Computed values

Formula & Space group & Functional & Result \\
\hline
orthorhombic ScTi$_{2}$In & Cmcm & DFT-r2SCAN & mean Bader charge on scandium atoms 1.30 e; mean Bader charge on titanium atoms 0.30 e; mean Bader charge on indium atoms -1.90 e \\
monoclinic CeHg$_{2}$Co$_{3}$F$_{12}$ & C2/m & DFT-HSE06 & calculated VBM–CBM gap 1.39 eV \\